{"formula": "RhSn2", "sg": "Fm-3m, cubic", "case": "+1% biaxial strain in the (001) plane", "xc": "PET-MAD-S 1.6 (machine-learned potential)", "remark": "without LO-TO splitting", "top zone-centre optical mode [cm^-1]": 160}
{"formula": "AgHg2GaSe2S2", "sg": "Cm", "xc": "PET-MAD-S 1.6 (machine-learned potential)", "min. optical phonon freq. at Γ (imag. as negative) [cm^-1]": 16.40}
{"formula": "Ti2SiC", "sg": "P4/mmm, tetragonal", "xc": "DFT-HSE06", "N(E) within ~0.4 eV of E_F [states/eV per atom]": 0.123, "ω_max(Γ) of the simulation cell [cm^-1]": 558.1}
{"formula": "LuMoO4I", "sg": "C2/m, monoclinic", "xc": "DFT-PBEsol", "remark": "doubtful", "static relative permittivity": 11.7}
{"formula": "LiRuF6", "sg": "P312", "xc": "DFT (LDA)", "net magnetic moment μ [μB/atom]": 0.38}
{"formula": "Pb6S3SeTe2", "sg": "C2/m, monoclinic", "case": "+3.6% shear strain between [010] and [100]", "xc": "DFT-r2SCAN", "computed E_g [eV]": 0.69}
{"formula": "TiO2", "sg": "C2/m, monoclinic", "xc": "DFT-HSE06", "remark": "without LO-TO splitting", "top zone-centre optical mode [cm^-1]": 823, "lab value": "TiO2 (rutile, P42/mnm): highest zone-centre phonon = 826 cm⁻¹ (B2g, highest Raman-active mode)"}
{"formula": "Th3P4-type Zr3N4", "case": "-1% biaxial strain in the (001) plane", "xc": "WC", "computed E_g [eV]": 0.58, "lab value": "unstrained Zr3N4 (cubic Th3P4 type, I-43d): band gap = 1.6 eV (direct; spectroscopy combined with theory, soft X-ray spectroscopy)"}
{"formula": "ordered ZnS0.8Se0.2", "sg": "Imm2, orthorhombic", "xc": "DFT-PBEsol", "static relative permittivity": 9.3}
{"formula": "Ta2PtAl3", "sg": "P3m1", "xc": "DFT-r2SCAN", "ρ [g/cm³]": 10.74, "average distance from each atom to its closest neighbor [angstrom]": 2.733, "a-axis lattice constant [angstrom]": 2.903, "c [angstrom]": 13.51, "average of the 12 shortest interatomic distances from the Ta site [angstrom]": 2.931}
{"formula": "LuYPd4Al2", "sg": "P-6m2, hexagonal", "xc": "DFT-r2SCAN", "N(E) within ~0.2 eV of E_F [states/eV per atom]": 0.556}
{"formula": "BaTlO6I", "sg": "P312, trigonal", "xc": "DFT-HSE06", "atomic volume [Å³ per atom]": 16.7}